Simulation summary

| Crystal | Case | Method | Remark | Result |
|---|---|---|---|---|
| TaO$_{2}$ → TaO + O (gas phase) | - | CCSD(T)//ωB97X-D3(BJ) | not checked against measurements | 0 K bond dissociation energy 6.65 eV |
| reaction TaCpN(CO)* → TaCpN* + CO* on N-terminated ε-TaN(10-11) | - | RPBE//rev-vdW-DF2 | - | transition-state energy relative to the adsorbed reactant 0.60 eV |
| zinc blende Al0.67Sc0.33N with O on 6.25% of the anion sites and compensating vacancies on 2.08% of the cation sites | stress-free, one quasi-random Al31Sc16N45O3 cell | r²SCAN | not checked against measurements | total energy difference with respect to the wurtzite phase 116.3 meV per formula unit |
| Σ25 (534)[11-2] symmetric tilt grain boundary in CsCl-type RuAl | - | r²SCAN | - | distance from the center of the largest interstitial hole to the nearest nucleus 2.06 Å |